Simulation summary

* AlB2-type Si$_{2}$Y, Na dopant on a Si site, 2.78% Na-doped: BEEF-vdW density of states within about 0.4 eV of the Fermi level 0.516 states/eV per atom